Simulation summary

CaPt3PdB [P6/mmm] was studied in MS0, where its mean density of states in a window of roughly ±0.4 eV centred on EF equals 0.447 states/eV per atom.
A V_Pd⁰ center (site 4 of 4) in ordered PdTe₁.₂₅S₀.₇₅ [P3m1] (cell size N_atoms = 36) was studied in HSE06 hybrid DFT, where its mean density of states in a window of roughly ±0.4 eV centred on EF equals 0.384 states/eV per atom.